Computed values

HgFeF₅ in Immm, orthorhombic | r2SCAN+U | calculated direct band gap 2.71 eV